DFT results

| formula | space group | system | functional | result |
|---|---|---|---|---|
| C54 TiSi2 | Fddd | V substituting for Si, 1 in 24 | PET-OMat-S (machine-learned potential) | ΔE<sub>sub</sub> 1.01 eV |
| tetragonal WPt<sub>14</sub>Pd | P4/mmm, no. 123 | neutral point defect Va<sub>Pt</sub> (site 1 of 5), 32-atom cell | r²SCAN | D(E) averaged from about 0.4 eV below to about 0.4 eV above E<sub>F</sub> 1.150 states/eV per atom |
| (010)-oriented M-gadolinium orthoniobate surface | - | 16.5 Å film | GGA-PBEsol | surface energy per unit area 1.22 J/m^2 |
| trigonal TlIrCrO<sub>6</sub> | P312, no. 149 | - | DFT-LDA | D(E) averaged from about 0.4 eV below to about 0.4 eV above E<sub>F</sub> 0.631 states/eV per atom; spin polarization near the Fermi level 24.34 %; highest spin moment of any atom 1.147 μB |